Calculated properties

clean Ge(100)-p(2×2) buckled-dimer surface after addition of 3.1 HBr per nm², recoil ejection of Br from the surface, outermost Br coordinated to 1 Ge of the surface, one run after a 3.901 eV kick straight out along the normal, lateral cell area 1.28 nm², 0 K by r2SCAN molecular dynamics → greatest force pulling the Br back 2.01 eV/Å, rise of the Br at the greatest force 0.60 Å, angle of its flight from the normal (as the Br comes clear) 22 degrees, kinetic energy of its lateral motion (as the Br comes clear) 0.07 eV, kinetic energy of the slab (as the Br comes clear) 0.17 eV, largest displacement in the slab (as the Br comes clear) 0.48 Å